Within WC, KC2N2Br (space group C2/m) is found to have a calculated electronic band gap of 5.3 eV.

Within HISS, rhombohedral ordered In0.8Al0.2Sb (space group R3m) is found to have a calculated electronic band gap of 1.0 eV.

Within hybrid DFT (HSE06), rhombohedral CHfNNb (space group R3m) is found to have a calculated electronic band gap of 0.0 eV.

Within r2SCAN+D3(BJ), orthorhombic H3ISi (space group Pmn21) is found to have a calculated electronic band gap of 3.8 eV.